DFT results

r2SCAN run on (10-10) Sc2In3Al3S12 surface [No. 149] (remark: may be polar) finished: surface energy = 0.50 J/m2
r2SCAN run on (011) aragonite calcium carbonate surface finished: surface energy = 0.56 J/m2; vs measured: CaCO3 (R-3c): surface energy = 0.23 J/m² (experimental)
r2SCAN+rVV10 run on (001) Sc4Se3S2 surface [No. 12] finished: surface energy = 0.73 J/m2
r2SCAN+rVV10 run on (B3P4H16)(BF4) [P1], (110) surface finished: surface energy = 0.13 J/m2
r2SCAN run on BaAuF [P4/nmm], (101) surface finished: surface energy = 0.38 J/m2
r2SCAN+rVV10 run on (21-30) aluminum monophosphide surface [No. 186] finished: surface energy = 1.19 J/m2
r2SCAN run on (30-31) ZrTi2 surface [No. 191] finished: surface energy = 1.98 J/m2
r2SCAN run on (110) ZnBeO2 surface [No. 122] finished: surface energy = 1.32 J/m2
r2SCAN+rVV10 run on (010) MgSc2S3 surface [No. 71] finished: surface energy = 0.80 J/m2
r2SCAN run on (201) GaAlS3 surface [No. 9] finished: surface energy = 0.52 J/m2
r2SCAN+rVV10 run on Mg2TeS [Pna21], (320) surface finished: surface energy = 0.55 J/m2
r2SCAN run on (001) RbB2PO6 surface [No. 142] finished: surface energy = 0.18 J/m2